DFT results

WHfS4 (space group P-6m2) / HSE06+D3(BJ) (remark: doubtful: it includes the strain energy of another functional's geometry) / E_form: -1.20 eV atom⁻¹
Sr₃FeNb₂O₉ (space group No. 164) / DFT-r2SCAN / mean atomic volume: 12.8 Å3/atom